With r2SCAN, we obtain for a (0 1 1)-oriented Rb₄SnO₄ surface [P-1] a surface energy per unit area of 0.3 J/m^2.
With r2SCAN+rVV10, we obtain for a (0 0 1)-oriented SiS₂ surface [P-4m2] a surface energy per unit area of 0.1 J/m^2.
Calculations on a (0 1 0)-oriented HfSnO₄ surface [Pmc2₁] with r2SCAN yield a surface energy per unit area of 0.9 J/m^2.
Calculations on a (1 0 1)-oriented Cs₂(NO₃)Br surface [Pnma] with r2SCAN+rVV10 yield a surface energy per unit area of 0.2 J/m^2.
With r2SCAN, we obtain for a (1 1 2)-oriented LuScNi₄B₄C₂ surface [P4/mmm] (non-spin-polarized) a surface energy per unit area of 1.8 J/m^2.
Calculations on the (110) surface of FeNiAs6 [Pn-3] (no spin) with r2SCAN yield a surface energy per unit area of 1.2 J/m^2.
With r2SCAN, we obtain for a (0001)-oriented Ni₅O₄S surface [P6₃/mmc] (same orientation, cut at a different position) (remark: may be polar) a surface energy per unit area of 2.6 J/m^2.
With r2SCAN, we obtain for a (1 1 1)-oriented AlTa₃N₄ surface [Pm-3m] a surface energy per unit area of 0.1 J/m^2.
Calculations on a (1 1 0)-oriented WOI₄ surface [I4/m] with r2SCAN yield a surface energy per unit area of 0.1 J/m^2.
Calculations on a (2 1 1) slab of Na₃(CN₂)(N₃) [Pm-3m] with r2SCAN (remark: perhaps lowered by a distortion) yield a surface energy per unit area of 1.5 J/m^2.
With r2SCAN, we obtain for a (2 1 0)-oriented Y₂CrO₅ surface [Pnma] a surface energy per unit area of 0.9 J/m^2.
Calculations on a (01-15)-oriented ZnGaSbTe surface [R3m] with r2SCAN+rVV10 (remark: may be polar) yield a surface energy per unit area of 0.7 J/m^2.
Calculations on a (1 1 0)-oriented Ti₃Ru₂OsP₃ surface [Pnma] with r2SCAN+rVV10 yield a surface energy per unit area of 2.4 J/m^2.
With r2SCAN+rVV10, we obtain for a (3 1 0)-oriented La₄As₃ surface [I-43d] a surface energy per unit area of 1.1 J/m^2.
With r2SCAN, we obtain for a (12-31)-oriented VWMo surface [P3m1] a surface energy per unit area of 3.4 J/m^2.
Calculations on a (10-17)-oriented LiVO₃ surface [R-3] with r2SCAN+rVV10 yield a surface energy per unit area of 0.6 J/m^2.